DFT results

With r2SCAN meta-GGA, we obtain for ordered YMg$_{0.75}$Cd$_{0.25}$ (P4/mmm, No. 123) an optical absorption per unit volume of a small spherical particle in water between 400 and 700 nm of 20 μm²/μm³ and an optical absorption per unit volume of a small spherical particle in water between 700 and 1350 nm of 6.9 μm²/μm³.
With r2SCAN meta-GGA, we obtain for PtMnTi$_2$C (P4/mmm, No. 123) an optical absorption per unit volume of a small spherical particle in water between 400 and 700 nm of 12 μm²/μm³ and an optical absorption per unit volume of a small spherical particle in water between 700 and 1350 nm of 6.2 μm²/μm³.
With r2SCAN meta-GGA, we obtain for Y$_3$S$_2$ (R-3m, No. 166) an optical absorption per unit volume of a small spherical particle in water between 400 and 700 nm of 37 μm²/μm³ and an optical absorption per unit volume of a small spherical particle in water between 700 and 1350 nm of 7.8 μm²/μm³.
Calculations on Ba3In11 (Immm) with r2SCAN meta-GGA yield an optical absorption per unit volume of a small spherical particle in water between 400 and 700 nm of 14 μm²/μm³ and an optical absorption per unit volume of a small spherical particle in water between 700 and 1350 nm of 4.6 μm²/μm³.